Calculated properties

Compound; Case; Method; Remark; ZPE correction to the TS energy (relative to the gas-phase molecule and the empty glass) [eV]
glassy Zn2SiO4; reaction Si-O + NH3 → Si-NH2 + H-O of one molecule with one Si-O bond, at one 1.65 Å bond picked for a low product, with the attacked Si bonded to 4 O, and the leaving O to 1 Si and 2 Zn at angles of 119° and 123° to the bond; r²SCAN+rVV10; "a learned potential made the glass; other bonds change too; rough, as the saddle's unstable mode wasn't resolved"; 0.12
glassy Si2N2O; reaction Si-N + CH3OH → Si-OCH3 + H-N of one molecule with one Si-N bond, at one 1.69 Å bond picked as typical, with the attacked Si bonded to 1 O and 3 N, and the leaving N to 3 Si at angles of 90° and 156° to the bond; r²SCAN+rVV10; "a learned potential made the glass; the attacked bond doesn't fully break"; 0.05